Calculated properties

| compound | space group | case | functional | result |
|---|---|---|---|---|
| zirconium sulfide ZrS₃ | P2₁/m, #11 | zirconium-site vanadium, 1 in every 8 substituted | r2SCAN+D3(BJ) | lattice constant a 5.101 Å; unit cell dimension b 3.598 Å; c lattice constant 8.989 Å; average distance from the dopant site to its 8 nearest neighbors 2.510 Å; ΔV_atom/V_atom -1.712 % |
| HfZrAs₂S₂ | Imm2, #44 | - | DFT (r2SCAN) | lattice constant a 3.626 Å; unit cell dimension b 5.096 Å; c lattice constant 12.43 Å; ρ_calc 6.996 g/cc; average nearest-neighbor distance ⟨d_NN⟩ 2.530 Å; shortest interatomic distance 2.412 Å |
| Ag₂SnSbTe₄ | P2/m, #10 | antimony-site bismuth, 1 in every 4 substituted | DFT (r2SCAN) | lattice constant a 7.419 Å; unit cell dimension b 4.316 Å; c lattice constant 7.489 Å; average distance from the dopant site to its 6 nearest neighbors 3.134 Å; ΔV_atom/V_atom 0.574 % |
| potassium lanthanum bromide K₃LaBr₆ | R-3, #148 | potassium-site strontium (site 1 of 2), 1 in every 12 substituted | DFT (r2SCAN) | lattice constant a 8.272 Å; c lattice constant 20.62 Å; average distance from the dopant site to its 6 nearest neighbors 3.088 Å; ΔV_atom/V_atom -0.410 % |
| Cu3Sn | I4/mmm | - | DFT (r2SCAN) | lattice constant a 3.856 Å; c lattice constant 7.526 Å |
| Al6P2As3Sb | Pm | - | DFT (r2SCAN) | lattice constant a 5.683 Å; unit cell dimension b 4.023 Å; c lattice constant 12.09 Å |
| barium magnesium arsenide Ba₂MgAs₂ | Ibam, #72 | arsenic-site carbon, 1 in every 12 substituted | DFT (r2SCAN) | lattice constant a 7.158 Å; unit cell dimension b 13.28 Å; c lattice constant 6.605 Å; average distance from the dopant site to its 2 nearest neighbors 2.327 Å; ΔV_atom/V_atom -2.389 % |
| MgRhZn intermetallic | I4mm, #107 | magnesium-site lithium, 1 in every 9 substituted | DFT (r2SCAN) | lattice constant a 3.140 Å; c lattice constant 8.958 Å; average distance from the dopant site to its 14 nearest neighbors 2.865 Å; ΔV_atom/V_atom -1.194 % |
| Ca3Cu7Zn2 | C2/m | - | DFT (r2SCAN) | lattice constant a 8.998 Å; unit cell dimension b 5.195 Å; c lattice constant 8.871 Å |
| molybdenum nitride MoN | P6₃/mmc, #194 | molybdenum-site sodium (site 1 of 2), 25% Na substitution | DFT (r2SCAN) | lattice constant a 2.872 Å; c lattice constant 11.66 Å; average distance from the dopant site to its 6 nearest neighbors 2.430 Å; ΔV_atom/V_atom 4.310 % |
| Hf₅AlSn₂ intermetallic | C2/c, #15 | hafnium-site titanium (15-fold site), 1 in every 20 substituted | DFT (r2SCAN) | lattice constant a 12.29 Å; unit cell dimension b 11.03 Å; c lattice constant 5.506 Å; average distance from the dopant site to its 15 nearest neighbors 3.244 Å; ΔV_atom/V_atom -0.626 % |
| Mn5Al8 | R3m | As substituting for Al (next to 9 Al and 3 Mn), 1 in 16 | DFT (PBEsol) | lattice constant a 12.56 Å; c lattice constant 7.532 Å; average distance from the dopant site to its 12 nearest neighbors 2.585 Å; ΔV_atom/V_atom 0.510 % |